## Rh<sub>2</sub>Ta<sub>2</sub>TeS<sub>7</sub>, ultrathin sheet
PET-MAD-S 1.6 (machine-learned potential) results
mixing energy relative to isostructural TaRhTe<sub>4</sub> and TaRhS<sub>4</sub> sheets: -41.96 meV atom⁻¹